DFT results

formula	method	valence band offset of HgCdTe2 with respect to Ga2AsP [eV]	conduction band offset of HgCdTe2 with respect to Ga2AsP [eV]
P-4m2 HgCdTe2(100) [zincblende (110)] on P-4m2 Ga2AsP(100) [zincblende (110)]	r2SCAN+rVV10 with HSE06 band edges	0.16	-1.16